Calculated properties

## monoclinic ZrO$_{2}$ (P2$_{1}$/c), Si substitutional on Zr (Si$_{Zr}$), charge -1, spin 1/2, about C1 symmetry, nucleus: O with 1 Si at 1.66 Å and 2 Zr at 2.13 to 2.22 Å, 1.66 Å from the atom with the most spin
HSE06 results
principal ¹⁷O hyperfine value (smallest in size): -53.7 MHz
principal ¹⁷O hyperfine value (middle in size): -55.2 MHz
principal ¹⁷O hyperfine value (largest in size): -80.2 MHz
core-polarization part of the isotropic ¹⁷O hyperfine coupling: 5.39 MHz